isolated TiO₂(110) slab of 8 cation layers cleaved from bulk anatase (I41/amd), clean surface by HSE06 on r2SCAN+rVV10 geometries (remark: not checked against measurements; these methods wrongly put other TiO2 phases below rutile) => energy relative to the bulk rutile (P42/mnm) phase 387.6 meV per cation, energy of the crystal that it was cut from relative to the bulk rutile (P42/mnm) phase -91.7 meV per cation